First-principles data

the reaction acac* + H2O* → Hacac* + OH* on Mo(111), Hacac: acetylacetone (enol), acac: acetylacetonate by RPBE//rev-vdW-DF2 (remark: not checked against measurements) -> energy change of the surface reaction, each species adsorbed on its own 0.13 eV
Cl-terminated m-HfO2(-111) (9.2 Cl nm⁻²), ligand transfer Cl* + Sn(acac)2 → acac* + SnCl(acac), which hands acac to a top Hf atom (originally bonded to 4 O and 3 Cl), 1.31 nm² supercell by rev-vdW-DF2//r2SCAN+rVV10 (remark: not checked against measurements; a far lower form of the product probably exists; includes the strain of a crowded layer) -> overall reaction energy, separated reactants to separated products -0.17 eV, final-state energy before desorption, relative to the separated reactants -0.82 eV, desorption energy (E_des) of the gas-phase product 0.64 eV
elementary step SiHBr3* + * → SiBr3* + H* on Mo3Si(110) with Si termination by RPBE//rev-vdW-DF2 (remark: not checked against measurements) -> energy change of the surface reaction, each species adsorbed on its own -0.93 eV
amorphous Ta2O5, reaction Ta-O + H2O → Ta-OH + H-O of one molecule with one Ta-O bond, lowest found in a search over such bonds by PBE0-D3(BJ) on r2SCAN+rVV10 geometries (remark: the same calculation in r2SCAN+rVV10 missed its lab check on reaction energies; a learned potential made the glass; the search is unsure in glasses with a metal; the attacked bond doesn't fully break) -> reaction energy relative to the gas-phase molecule and the pristine glass (negative = exothermic) -1.18 eV
MoO(OH)* + H* → MoO* + H2O* on Si-terminated Mo5Si3(110) by RPBE//rev-vdW-DF2 (remark: this method puts whole depositions too far uphill) -> energy change of the surface reaction, each species adsorbed on its own 1.02 eV
loss of one H atom from adsorbed CH3CH2C(O)CHCHC to the Rh(211) surface, leaving CH3CHC(O)CHCHC* and H* by r2SCAN+rVV10//rev-vdW-DF2 (remark: not checked against measurements; the slab's lower magnetic state isn't used) -> energy change of the surface reaction, each species adsorbed on its own -0.28 eV
elementary step CH3CH2C* + * → CH3CHC* + H* on RuAl(100) with Al termination by r2SCAN+rVV10//rev-vdW-DF2 (remark: not checked against measurements) -> energy change of the surface reaction, each species adsorbed on its own 0.15 eV
SiClF3(ads) → SiF3(ads) + Cl(ads) on C54-TiSi2(131) (Si/Ti termination, a < b < c) by rev-vdW-DF2 (remark: not checked against measurements) -> energy change of the surface reaction, each species adsorbed on its own -1.91 eV
clean W(110) surface, reaction Hf(NMe2)4 → C8H23HfN4* + H* (by C-H scission; Hf(NMe2)4 = tetrakis(dimethylamido)hafnium) at a full inhibitor layer of methanethiol (bound by MeSH → CH3S* + ½ H2; 8.1 per nm²), surface cell area 1.48 nm² by rev-vdW-DF2//r2SCAN+rVV10 (remark: not checked against measurements; a product has no bond to the surface, and might desorb) -> reaction energy from the separated reactants to the adsorbed products 1.26 eV
reaction Cu(cod)* → Cu* + cod* on Cu(111), cod: 1,5-cyclooctadiene by optB88-vdW//rev-vdW-DF2 (remark: this method puts whole depositions too far uphill) -> energy change of the surface reaction, each species adsorbed on its own 0.76 eV
Si0.5Ge0.5(100)-(2×1), with one F on each dimer atom, etch step (*Ge)(*GeF)(*Si)SiF + F2(g) → (*Ge)(*Si)SiF2 + *GeF2 (F2 breaking the Si-Ge dimer bond), at a site where one Si atom starts bonded to F at 1.59, Si at 2.36, Ge at 2.39, Ge at 2.47 Å, 1.22 nm² cell by HSE06-D3(BJ)//r2SCAN+rVV10 (remark: not checked against measurements; one random arrangement of the alloy) -> reaction energy relative to the separated reactants -7.49 eV
Ge(001)-2x1:H, reaction H* + H* → H2(g) (recombinative desorption) at the two atoms of one dimer (Ge-H and Ge-H), 2.56 nm² supercell by HSE06-D3(BJ)//r2SCAN+rVV10 with a ωB97M-V cluster correction (remark: not checked against measurements) -> overall reaction energy, products separated 1.51 eV, ΔE_rxn (adsorbed products, before desorption) 1.42 eV, E_des of the gaseous product 0.09 eV
amorphous Al2O3 film surface with an areal OH density of 7.2/nm², reaction C4H10O3P* + H2 → BuPO3H2 + H* at a full inhibitor layer of butylphosphonic acid (bound by BuPO3H2 + OH* → PC4H10O3* + H2O; 5.4 per nm²), surface cell area 1.11 nm² by r2SCAN+rVV10 (remark: this method missed its lab check on layers' densities and losses; one patch of a glass that a learned potential made; the reference surface relaxed to a lower form; the slab has a lower form) -> reaction energy from the separated reactants to the adsorbed products 1.65 eV
elementary step SiClF* + * → SiF* + Cl* on TaSi2(10-12) with Si termination by optB88-vdW//rev-vdW-DF2 (remark: not checked against measurements) -> energy change of the surface reaction, each species adsorbed on its own -0.49 eV
Langmuir–Hinshelwood reaction between MoO(NH2)Cl3* and H* giving MoO(NH2)Cl2* and HCl* on Mo/N-terminated beta-Mo2N(001) by rev-vdW-DF2 (remark: this method puts whole depositions too far uphill) -> energy change of the surface reaction, each species adsorbed on its own 1.15 eV
the reaction HCOOH* → HCOO* + H* on Ru(0001) precovered with 9.8 CO per nm², 1.02 nm² cell by optB88-vdW//rev-vdW-DF2 (remark: not checked against measurements) -> energy change of the surface reaction, each species adsorbed on its own -0.38 eV
amorphous SiO2 film surface with an areal OH density of 4.1/nm², reaction [C4H12NSi]* + Mo(CO)6 → [C4H12NSi]Mo(CO)5* + CO at a full inhibitor layer of bis(dimethylamino)dimethylsilane (bound by SiMe2(NMe2)2 + H* → SiC4H12N* + C2H7N; 2.1 per nm²), less one molecule per cell,, surface cell area 1.45 nm² by r2SCAN+rVV10 (remark: not checked against measurements; one patch of a glass that a learned potential made; the reference layer relaxed to a lower form; the slab has a lower form) -> reaction energy from the separated reactants to the adsorbed products 0.34 eV, overall reaction energy, separated reactants to separated products 0.52 eV
WBr5* + SiH3* → WBr4* + SiH3Br* step on the (112) surface of tetragonal WSi2 with Si termination by r2SCAN+rVV10//rev-vdW-DF2 (remark: this method puts whole depositions too far uphill; the surface itself rearranges) -> energy change of the surface reaction, each species adsorbed on its own 1.00 eV
reaction Al(Me-amd)(CH3)* → Al(Me-amd)* + CH3* on Ni(111), Me-amd: N,N'-dimethylacetamidinate by optB88-vdW//rev-vdW-DF2 (remark: this method puts whole depositions too far uphill) -> energy change of the surface reaction, each species adsorbed on its own 0.07 eV
RhH(PF3)* → RhH* + PF3* on Al/Rh-terminated RhAl(110) by rev-vdW-DF2 (remark: this method puts whole depositions too far uphill) -> energy change of the surface reaction, each species adsorbed on its own 0.29 eV
the reaction CH3CHC(O)CHCCC* → CH2CHC(O)CHCCC* + H* on Ir(211) by optB88-vdW//rev-vdW-DF2 (remark: not checked against measurements) -> energy change of the surface reaction, each species adsorbed on its own -0.43 eV
formation of AlCl2* and N(CH3)2* from Al(N(CH3)2)Cl2* on the Al-terminated γ-TiAl(110) slab by RPBE//rev-vdW-DF2 (remark: this method puts whole depositions too far uphill) -> energy change of the surface reaction, each species adsorbed on its own 0.34 eV
otherwise H-covered In0.25Ga0.75N(0001), reaction Mg(C5H5)2(g) + NH2* → NH(MgC5H5)* + C5H6(g) (exchange with a surface group; the two bonds swap partners) at a surface Ga atom, H on three top atoms in four, a neighbouring Ga bears H, 1.11 nm² cell by rev-vdW-DF2//r2SCAN+rVV10 (remark: not checked against measurements; one random arrangement of the alloy) -> reaction energy ΔE, separated reactants → separated products -0.01 eV, product-complex energy relative to the separated reactants (products adsorbed, not yet desorbed) -0.79 eV, E_des of the gaseous product 0.79 eV
cleavage of one Al–Cl bond in adsorbed Al(N(CH3)2)Cl2 to give adsorbed Al(N(CH3)2)Cl and Cl on Al-terminated Al3Ta(110) by rev-vdW-DF2 (remark: this method puts whole depositions too far uphill) -> energy change of the surface reaction, each species adsorbed on its own 0.51 eV
otherwise clean Si(001)-2×1 with one P atom substituted at the nearest equivalent top-layer site that is not bonded to the site, reaction BH2* → BH* + H* (decomposition of an adsorbed fragment; the group's H moves to a surface Si atom that is three or more bonds from its site, and its B atom bonds to a surface Si atom that is two bonds from its site) at the two atoms of one dimer (Si-BH2 and Si-H), 2.36 nm² supercell by rev-vdW-DF2//r2SCAN+rVV10 (remark: not checked against measurements; a bare dimer is flat rather than buckled in some state; the surface rearranged as it relaxed) -> E_rxn -0.23 eV, best-site reaction energy to the product, among the sites sampled -0.60 eV
SiH3Cl* -> SiH2Cl* + H* on RhSi(011) with the MnP structure, Si-terminated, in the b < a < c setting by RPBE//rev-vdW-DF2 (remark: not checked against measurements) -> energy change of the surface reaction, each species adsorbed on its own -0.97 eV
elementary step C2H5* + * → CH3CH* + H* on CoSi2(111) with Si termination by r2SCAN+rVV10//rev-vdW-DF2 (remark: not checked against measurements) -> energy change of the surface reaction, each species adsorbed on its own 0.19 eV
Si3N4 in non-crystalline form, reaction Si-N + H2 → Si-H + H-N of one molecule with one Si-N bond, for one representative 1.75 Å Si–N bond, attacked Si coordinated by 4 N, leaving N by 3 Si, at 113° and 123° to the breaking bond by rev-vdW-DF2 on r2SCAN+rVV10 geometries (remark: the same calculation in r2SCAN+rVV10 missed its lab check on reaction energies; a learned potential made the glass; the attacked bond doesn't fully break) -> reaction energy relative to the gas-phase molecule and the pristine glass (negative = exothermic) 1.12 eV
the reaction Mo(CO)2* → Mo(CO)* + CO* on Si-terminated hexagonal MoSi2(10-11) by RPBE//rev-vdW-DF2 (remark: this method puts whole depositions too far uphill; the surface itself rearranges) -> energy change of the surface reaction, each species adsorbed on its own 0.31 eV
the reaction BBB* → B2* + B* on Si-terminated NbSi2(10-12) by r2SCAN+rVV10//rev-vdW-DF2 (remark: not checked against measurements; the surface itself rearranges) -> energy change of the surface reaction, each species adsorbed on its own -0.09 eV
loss of one H atom from adsorbed CH3N(CH)NH to the Pt(111) surface, leaving CH3N(CH)N* and H* by optB88-vdW//rev-vdW-DF2 (remark: not checked against measurements) -> energy change of the surface reaction, each species adsorbed on its own 0.27 eV
hydroxylated m-ZrO2(-111), bridging OH coverage 4.5 nm⁻², reaction Ru(tmm)(CO)3 → Ru(tmm)(CO)2* + CO (Ru(tmm)(CO)3 = tricarbonyl(trimethylenemethane)ruthenium) at a full inhibitor layer of bis(dimethylamino)dimethylsilane (bound by SiMe2(NMe2)2 + H* → SiC4H12N* + C2H7N; 2.3 per nm²), less one molecule per cell,, surface cell area 1.33 nm² by rev-vdW-DF2//r2SCAN+rVV10 (remark: not checked against measurements) -> reaction energy from the separated reactants to the adsorbed products 0.30 eV, overall reaction energy, separated reactants to separated products 0.42 eV